Compound; Space group; Theory; Result
Pb3CdSe4; R-3m; r²SCAN+rVV10; "mean Bader charge on lead atoms 0.95 e; mean Bader charge on cadmium atoms 0.88 e; mean Bader charge on selenium atoms -0.93 e"
RbZnScCl6; P-31c; r²SCAN+rVV10; "rubidium 4p occupation number per atom 6.0; occupied Rb 4p band centre relative to the VBM -8.29 eV; zinc 3d occupation number per atom 10; occupied Zn 3d band centre relative to the VBM -4.63 eV; scandium 3d occupation number per atom 1.5; chlorine 3p occupation number per atom 5.6"